Computed values

According to MACE-MPA-0 (machine-learned potential), Pt7FeNi8 [Fmmm] has a G_VRH of 86.33 GPa, an E_VRH of 229.3 GPa, a ν (Hill average) of 0.328, a vL (polycrystal) of 4.766 km s⁻¹, a vt (polycrystal) of 2.411 km s⁻¹ and an elastic-constant Debye temperature TD of 340.4 K.
According to r2SCAN meta-GGA, PtAs2 [Pa-3] has a G_VRH of 98.59 GPa, an E_VRH of 243.7 GPa, a C11 of 333.6 GPa, a C12 of 64.01 GPa and a C44 of 79.83 GPa.
According to PET-OMAD-S+D3(BJ) (machine-learned potential), MoS2Se2W [P-6m2] has a G_VRH of 50.55 GPa, an E_VRH of 124.8 GPa, a C11 of 225.9 GPa, a C12 of 62.69 GPa, a C13 of 23.37 GPa and a C33 of 102.2 GPa.
According to SevenNet-l3i5 (machine-learned potential), O6Pb2SnTi [Fm-3m] has a G_VRH of 66.69 GPa, an E_VRH of 175.8 GPa, a C11 of 259.5 GPa, a C12 of 111.5 GPa and a C44 of 62.21 GPa.
According to GGA-PBEsol, GaO3Y [P63cm] (in the ScGaO3 lattice) has a G_VRH of 81.62 GPa, an E_VRH of 222.2 GPa, a C11 of 327.5 GPa, a C12 of 213.8 GPa, a C13 of 220.0 GPa and a C33 of 471.4 GPa.
At the MACE-MPA-0 (machine-learned potential) level, CoGe2Si2Ta [R3m] shows a G_VRH of 55.70 GPa, an E_VRH of 147.8 GPa, a C11 of 181.2 GPa, a C12 of 113.0 GPa, a C13 of 111.0 GPa and a C33 of 269.9 GPa.
According to GGA-PBE, GaIn2PSb2 [P3m1] has a G_VRH of 24.40 GPa, an E_VRH of 61.98 GPa, a C11 of 79.89 GPa, a C12 of 29.03 GPa, a C13 of 23.90 GPa and a C33 of 90.64 GPa.
At the PET-OMat-S (machine-learned potential) level, CdMg3SeTe3 [P4/mmm] shows a G_VRH of 30.46 GPa, an E_VRH of 76.51 GPa, a C11 of 98.09 GPa, a C12 of 30.23 GPa, a C13 of 29.20 GPa and a C33 of 96.29 GPa.
At the GFN1-xTB (tight binding) level, As5In8P3 [Amm2] shows a G_VRH of 17.54 GPa, an E_VRH of 47.81 GPa, a ν (Hill average) of 0.363, a theoretical Vickers hardness (Hv, empirical model) of 2.649 GPa, a vL (polycrystal) of 3.943 km s⁻¹ and a vt (polycrystal) of 1.830 km s⁻¹.
At the PET-OMat-S+D3(BJ) (machine-learned potential) level, Hf3S7SeZr [Cm] shows a G_VRH of 27.38 GPa and an E_VRH of 66.81 GPa.
At the r2SCAN meta-GGA level, BeSe [Fm-3m] shows a G_VRH of 69.24 GPa, an E_VRH of 166.1 GPa, an E − EZB of 611.0 meV/atom, a ν (Hill average) of 0.199 and a vL (polycrystal) of 6.123 km s⁻¹.
At the MACE-MPA-0 (machine-learned potential) level, Mg2O5Zn3 [Imm2] shows a G_VRH of 43.34 GPa and an E_VRH of 116.3 GPa.
According to Stillinger-Weber (force field), CdHgSSe [Pmm2] has a G_VRH of 28.09 GPa, an E_VRH of 72.60 GPa, a ν (Hill average) of 0.292, a vL (polycrystal) of 3.789 km s⁻¹, a vt (polycrystal) of 2.053 km s⁻¹ and an elastic-constant Debye temperature TD of 229.0 K.
According to GFN1-xTB (tight binding), C4SiTi3 [P-43m] has a G_VRH of 43.14 GPa, an E_VRH of 119.5 GPa, a C11 of 220.7 GPa, a C12 of 148.7 GPa and a C44 of 48.67 GPa.
At the WC level, rocksalt gallium nitride [Fm-3m] shows a G_VRH of 163.3 GPa, an E_VRH of 399.1 GPa, a C11 of 372.7 GPa, a C12 of 172.5 GPa and a C44 of 226.6 GPa. In the lab, GaN (P63mc) shows a Young's modulus of 295 GPa (nanoindentation). In the lab, GaN (wurtzite, P63mc) shows a shear modulus of 121 GPa (single crystal, indentation).
According to MACE-MPA-0 (machine-learned potential), SrCaRh3O8 [R3m] has a G_VRH of 33.10 GPa, an E_VRH of 90.02 GPa, a C11 of 175.4 GPa, a C12 of 103.7 GPa, a C13 of 73.47 GPa and a C33 of 132.4 GPa.
According to PET-OMAD-S (machine-learned potential), Co2O4PdPt [C2/m] has a G_VRH of 94.63 GPa and an E_VRH of 250.9 GPa.
According to MACE-MPA-0+D3(BJ) (machine-learned potential), TlGaSeTe [R3m] has a G_VRH of 14.85 GPa, an E_VRH of 37.78 GPa, a C11 of 63.41 GPa, a C12 of 23.30 GPa, a C13 of 12.44 GPa and a C33 of 37.51 GPa.
According to PET-OMat-S (machine-learned potential), CaGa2H2 [P-3m1] has a G_VRH of 31.30 GPa, an E_VRH of 76.84 GPa, a C11 of 111.2 GPa, a C12 of 40.11 GPa, a C13 of 20.91 GPa and a C33 of 61.45 GPa.
At the MACE-MPA-0 (machine-learned potential) level, Pb2Rh3Te2 [R-3m] shows a G_VRH of 31.16 GPa, an E_VRH of 80.39 GPa, a C11 of 110.5 GPa, a C12 of 43.78 GPa, a C13 of 45.63 GPa and a C33 of 86.46 GPa.
According to PET-MAD-S 1.6 (machine-learned potential), CaSi2Sn2Zr [Imm2] (remark: doubtful: it relaxed to a cell whose proportions differ from the given one's by over 8%) has a G_VRH of 13.58 GPa and an E_VRH of 37.97 GPa.
At the PW91 level, cubic perovskite lead zirconate shows a G_VRH of 77.86 GPa, an E_VRH of 200.6 GPa, a C11 of 291.9 GPa, a C12 of 90.34 GPa and a C44 of 65.46 GPa. As measured, it has a C11 of 212.3 GPa (cubic perovskite, single crystal, paraelectric phase, about 151 K above the antiferroelectric transition, Brillouin light scattering) and a C44 of 62.6 GPa (cubic perovskite, single crystal, paraelectric phase, close to the antiferroelectric transition temperature, Brillouin light scattering).
At the GFN1-xTB (tight binding) level, AlAs2Ga [P3m1] shows a G_VRH of 29.42 GPa, an E_VRH of 76.10 GPa, a C11 of 104.6 GPa, a C12 of 46.41 GPa, a C13 of 31.65 GPa and a C33 of 124.2 GPa.
At the SevenNet-0 (machine-learned potential) level, GeSi3Sn6 [Cm] shows a G_VRH of 15.19 GPa, an E_VRH of 41.42 GPa, a ν (Hill average) of 0.363, a theoretical Vickers hardness (Hv, empirical model) of 2.294 GPa, a vL (polycrystal) of 3.804 km s⁻¹ and a vt (polycrystal) of 1.765 km s⁻¹.
At the PET-OMat-S (machine-learned potential) level, L10 CoNi [P4/mmm] shows a G_VRH of 94.28 GPa, an E_VRH of 243.2 GPa, a C11 of 367.1 GPa, a C12 of 75.80 GPa, a C13 of 143.9 GPa and a C33 of 276.8 GPa. In the lab, CoNi (fcc, Fm-3m) shows a shear modulus of 69.6 GPa and a Young's modulus of 183.4 GPa (tensile test).
At the PET-OMat-S (machine-learned potential) level, Al2NiRh [C2/m] shows a G_VRH of 48.83 GPa, an E_VRH of 132.0 GPa, a ν (Hill average) of 0.352, a vL (polycrystal) of 5.670 km s⁻¹, a vt (polycrystal) of 2.712 km s⁻¹ and an elastic-constant Debye temperature TD of 381.5 K.
According to MACE-MPA-0 (machine-learned potential), Nb4IrCu3 [P4/mmm] has a G_VRH of 49.00 GPa, an E_VRH of 135.3 GPa, a C11 of 253.1 GPa, a C12 of 158.3 GPa, a C13 of 157.6 GPa and a C33 of 254.4 GPa.
According to MACE-MPA-0 (machine-learned potential), N12Nb5Ta5 [P321] has a G_VRH of 164.1 GPa, an E_VRH of 412.8 GPa, a C11 of 517.3 GPa, a C12 of 198.2 GPa, a C13 of 161.4 GPa and a C33 of 482.2 GPa.
At the PET-OMat-S (machine-learned potential) level, CoCuAl [P3m1] shows a G_VRH of 52.68 GPa, an E_VRH of 139.5 GPa, a C11 of 209.3 GPa, a C12 of 99.06 GPa, a C13 of 78.68 GPa and a C33 of 261.0 GPa.
At the SevenNet-0 (machine-learned potential) level, Bi4CaMg4Yb [C2/m] shows a G_VRH of 10.46 GPa and an E_VRH of 27.90 GPa.
According to MACE-MPA-0 (machine-learned potential), Ba2NbO6Zr [P4/mmm] has a G_VRH of 76.98 GPa, an E_VRH of 197.5 GPa, a ν (Hill average) of 0.283, a vL (polycrystal) of 6.403 km s⁻¹, a vt (polycrystal) of 3.525 km s⁻¹ and an elastic-constant Debye temperature TD of 475.7 K.
According to PET-OMat-S (machine-learned potential), GeNi2Pt2Si3 [Pm] has a G_VRH of 65.07 GPa, an E_VRH of 172.0 GPa, a ν (Hill average) of 0.321, a vL (polycrystal) of 5.035 km s⁻¹, a vt (polycrystal) of 2.583 km s⁻¹ and an elastic-constant Debye temperature TD of 356.2 K.